DFT results

| Formula | System | Functional | Remark | ²⁹Si isotropic hyperfine coupling constant [MHz] | Axial spin-dipolar term b of the ²⁹Si A-tensor (A∥ = a_iso + 2b) [MHz] |
|---|---|---|---|---|---|
| Si-I | substitutional gold, charge 0, spin 1/2, about C1 symmetry, nucleus: Si with 4 Si at 2.35 to 2.36 Å, 7.79 Å from the atom with the most spin | PBEsol on HSE06 geometries | not the lowest state that a search found; the ground state is unsure; the isotropic part lacks core polarization | -18.9 | -3.84 |